First-principles data

At the r2SCAN+rVV10 level, the Tl(0001)–BaO-terminated BaZrO3(001) interface (remark: this method failed a lab check: a work of adhesion's change between two substrates) shows a work of separation of 0.57 J/m², a work of adhesion (at most twice the metal's surface energy) of 0.57 J/m² and a contact angle of 77 degrees. At the r2SCAN+rVV10 level, the Ti(0001) (P6_3/mmc)/Gd3NbO7(100) (Cmcm) interface (remark: this method failed a lab check: work of separation) shows a work of separation of 2.49 J/m².